Simulation summary

| compound | space group | method | result |
|---|---|---|---|
| AtCl3Tl4 | No. 65 | r2SCAN+rVV10 | mh* (∥ c) 0.28 m0; effective mass of holes in the a direction 0.30 m0; m*h,b 1.0 m0 |
| AsCoO6V | No. 163 | r2SCAN+U | hole effective mass mh* in the (001) plane 3.7 m0; mh* (∥ c) 28 m0 |
| AsBaHLi2 | No. 63 | r2SCAN meta-GGA | mh* (∥ c) 0.23 m0; effective mass of holes in the a direction 0.44 m0; m*h,b 3.9 m0 |
| Br8CrNa3Rb3 | No. 12 | r2SCAN+U+rVV10 | hole effective mass mh* at 2° from [100] 4.1 m0; m*h,b 14 m0; hole effective mass at 2° from the normal to the ab plane 47 m0 |
| ordered Li2Ge0.5Si0.5VO5 | No. 115 | r2SCAN+U | mh* (∥ c) 37 m0 |
| C3H8Cl5N2NaO2Os | No. 2 | r2SCAN+rVV10 | hole effective mass at 2° from [1−1−1] 19 m0 |
| CsO6PuTe | No. 74 | r2SCAN meta-GGA | mh* (∥ c) 3.2 m0; m*h,b 5.8 m0; effective mass of holes in the a direction 7.1 m0 |
| InO7SbY2 | No. 74 | r2SCAN meta-GGA | effective mass of holes in the a direction 0.69 m0; m*h,b 1.5 m0; mh* (∥ c) 4.6 m0 |